Simulation summary

transition-state theory on r²SCAN+rVV10 run on hydroxylated (-111) surface of monoclinic HfO2 with terminal and bridging OH coverages of 2.3 and 2.3 nm⁻², respectively, reaction O-[C3H9Si]* + Hf(NMe2)4 → O-Hf(NMe2)3* + [C3H9Si]NMe2 (Hf(NMe2)4 = tetrakis(dimethylamido)hafnium) at a full inhibitor layer of (dimethylamino)trimethylsilane (bound by SiMe3(NMe2) + H* → SiC3H9* + C2H7N; 3.1 per nm²), surface cell area 1.31 nm², p = 10 Pa (remark: not checked against measurements; from a constrained structure, not a true saddle; with estimated vibrations) finished: k_B T² d ln k/dT for the reaction from the adsorbed state at 250 °C = 3.41 eV, log10 of the surface reaction rate constant relative to the adsorbed state, k in s⁻¹, T = 250 °C = -26.3, log10 γ (γ = reaction probability per collision) at 250 °C = -40.1
transition-state theory on optB88-vdW//r²SCAN+rVV10 run on amorphous SiO2 with 4.1 OH per nm², reaction O-H* + Ru(EtCp)2 → O-Ru(EtCp)* + EtCpH (Ru(EtCp)2 = bis(ethylcyclopentadienyl)ruthenium) at a full inhibitor layer of (tert-butyl)(dimethylamino)dimethylsilane (bound by SiMe2(tBu)(NMe2) + H* → SiC6H15* + C2H7N; 2.1 per nm²), 1.45 nm² cell, gas at 10 Pa (remark: not checked against measurements; an unconfirmed saddle; one patch of a glass that a learned potential made; the slab has a lower form; with estimated vibrations) finished: k_B T² d ln k/dT for the reaction from the adsorbed state at 250 °C = 2.28 eV, log10 of the surface reaction rate constant relative to the adsorbed state, k in s⁻¹, T = 250 °C = -10.9, log10 of the reverse rate constant in s⁻¹ at 250 °C = 12.9, log10 γ (γ = reaction probability per collision) at 250 °C = -19.3
transition-state theory on r²SCAN+rVV10 run on clean TiN(100) surface, reaction Ru(tmm)(CO)3 → Ru(tmm)(CO)2* + CO* (Ru(tmm)(CO)3 = tricarbonyl(trimethylenemethane)ruthenium) at a full inhibitor layer of iodoethane (bound by EtI → C2H5* + I*; 1.7 per nm²), less one molecule per cell,, surface cell area 1.78 nm², p = 10 Pa (remark: not checked against measurements; an unconfirmed saddle; its electronic state is in doubt; with estimated vibrations) finished: k_B T² d ln k/dT for the reaction from the adsorbed state at 250 °C = 0.74 eV, lg(A/s⁻¹) for the forward reaction of the adsorbed reactant, T = 250 °C = 13.1, log10 of the surface reaction rate constant relative to the adsorbed state, k in s⁻¹, T = 250 °C = 5.9, log10 of the reverse rate constant in s⁻¹ at 250 °C = -0.3, log10 of the gross forward rate per site in s⁻¹ at 250 °C, not corrected for the reverse reaction = 2.0
transition-state theory on optB88-vdW//r²SCAN+rVV10 run on bare (111) face of copper, reaction Ru(EtCp)2 → Ru(EtCp)* + EtCp* (Ru(EtCp)2 = bis(ethylcyclopentadienyl)ruthenium) at a full inhibitor layer of imidazole (bound by imidazole → C3H3N2* + ½ H2; 6.1 per nm²), surface cell area 1.48 nm², p = 10 Pa (remark: not checked against measurements; a surface atom is drawn up, over an unknown barrier; from a constrained structure, not a true saddle; with estimated vibrations) finished: k_B T² d ln k/dT for the reaction from the adsorbed state at 250 °C = 4.13 eV, log10 of the surface reaction rate constant relative to the adsorbed state, k in s⁻¹, T = 250 °C = -25.9, log10 γ (γ = reaction probability per collision) at 250 °C = -37.1
transition-state theory on r²SCAN+rVV10 run on bare W(110), reaction HfI4 → HfI3* + I* at a full inhibitor layer of pyridine (bound by pyridine → C5H4N* + ½ H2; 4.7 per nm²), less one molecule per cell,, 1.48 nm² cell, gas at 10 Pa (remark: not checked against measurements; from a constrained structure, not a true saddle; the inhibitors move aside, over an unknown barrier; the rate leaves out the wait in a deeper state, so may be far too fast; the top may be a constrained point on the way into the layer; with estimated vibrations) finished: k_B T² d ln k/dT for the reaction from the adsorbed state at 250 °C = 0.30 eV, lg(A/s⁻¹) for the forward reaction of the adsorbed reactant, T = 250 °C = 13.1